First-principles data

Formula	Symmetry	Case	Method	Result
Ni$_5$SnP	P4/mmm, no. 123	Mössbauer signal from 119Sn nuclei	DFT (r2SCAN)	δ(Sn) relative to CaSnO$_3$ or SnO$_2$ 1.29 mm/s; electric quadrupole splitting at the tin nucleus -0.01 mm/s; EFG tensor eigenvalue V$_{zz}$ for Sn 0.147 ×10²¹ V/m²; η$_Q$(Sn) 0.00
SrNi2Sn	Pmma	119Sn Mössbauer spectrum	DFT (r2SCAN)	δ(Sn) relative to CaSnO$_3$ or SnO$_2$ 1.96 mm/s; electric quadrupole splitting at the tin nucleus 0.63 mm/s; EFG tensor eigenvalue V$_{zz}$ for Sn -7.53 ×10²¹ V/m²; η$_Q$(Sn) 0.25
La$_3$NiGa$_3$Sn$_2$	P$\bar{6}$2m, no. 189	Mössbauer signal from 119Sn nuclei	DFT (r2SCAN)	δ(Sn) relative to CaSnO$_3$ or SnO$_2$ 2.06 mm/s; electric quadrupole splitting at the tin nucleus 1.87 mm/s; EFG tensor eigenvalue V$_{zz}$ for Sn -22.6 ×10²¹ V/m²; η$_Q$(Sn) 0.00
HfPd6Sn	P4/mmm	119Sn Mössbauer spectrum	DFT (r2SCAN)	δ(Sn) relative to CaSnO$_3$ or SnO$_2$ 1.73 mm/s; electric quadrupole splitting at the tin nucleus -0.11 mm/s; EFG tensor eigenvalue V$_{zz}$ for Sn 1.28 ×10²¹ V/m²; η$_Q$(Sn) 0.00
Tl$_2$HgSnBr$_4$	C2/m, no. 12	Mössbauer signal from 119Sn nuclei	r2SCAN+rVV10	δ(Sn) relative to CaSnO$_3$ or SnO$_2$ 4.22 mm/s; electric quadrupole splitting at the tin nucleus 0.29 mm/s; EFG tensor eigenvalue V$_{zz}$ for Sn 3.05 ×10²¹ V/m²; η$_Q$(Sn) 0.98
CaY$_2$SnO$_6$	R$\bar{3}$, no. 148	Mössbauer signal from 119Sn nuclei	DFT (r2SCAN)	δ(Sn) relative to CaSnO$_3$ or SnO$_2$ 0.11 mm/s; electric quadrupole splitting at the tin nucleus 0.41 mm/s; EFG tensor eigenvalue V$_{zz}$ for Sn -4.95 ×10²¹ V/m²; η$_Q$(Sn) 0.00
SrPt4Sn12	Im-3	119Sn Mössbauer spectrum	DFT (r2SCAN)	δ(Sn) relative to CaSnO$_3$ or SnO$_2$ 2.16 mm/s; electric quadrupole splitting at the tin nucleus -0.87 mm/s; EFG tensor eigenvalue V$_{zz}$ for Sn 9.13 ×10²¹ V/m²; η$_Q$(Sn) 0.97
KAu$_4$Sn$_2$	I$\bar{4}$c2, no. 120	Mössbauer signal from 119Sn nuclei	DFT (r2SCAN)	δ(Sn) relative to CaSnO$_3$ or SnO$_2$ 2.03 mm/s; electric quadrupole splitting at the tin nucleus 1.33 mm/s; EFG tensor eigenvalue V$_{zz}$ for Sn -16.0 ×10²¹ V/m²; η$_Q$(Sn) 0.19
In$_2$Ga$_3$Sn$_2$	P$\bar{1}$, no. 2	Mössbauer signal from 119Sn nuclei	DFT (r2SCAN)	δ(Sn) relative to CaSnO$_3$ or SnO$_2$ 2.53 mm/s; electric quadrupole splitting at the tin nucleus 0.37 mm/s; EFG tensor eigenvalue V$_{zz}$ for Sn -4.46 ×10²¹ V/m²; η$_Q$(Sn) 0.17
Li$_2$ThSnSe$_4$	P2/m, no. 10	Mössbauer signal from 119Sn nuclei	r2SCAN+rVV10	δ(Sn) relative to CaSnO$_3$ or SnO$_2$ 3.94 mm/s; electric quadrupole splitting at the tin nucleus -0.21 mm/s; EFG tensor eigenvalue V$_{zz}$ for Sn 2.46 ×10²¹ V/m²; η$_Q$(Sn) 0.40
ScFe$_4$Sn	F$\bar{4}$3m, no. 216	Mössbauer signal from 119Sn nuclei	DFT (r2SCAN)	δ(Sn) relative to CaSnO$_3$ or SnO$_2$ 1.42 mm/s; electric quadrupole splitting at the tin nucleus 0.00 mm/s
Li4TiSnO6	C2	119Sn Mössbauer spectrum	DFT (r2SCAN)	δ(Sn) relative to CaSnO$_3$ or SnO$_2$ 0.15 mm/s; electric quadrupole splitting at the tin nucleus -0.19 mm/s; EFG tensor eigenvalue V$_{zz}$ for Sn 2.30 ×10²¹ V/m²; η$_Q$(Sn) 0.30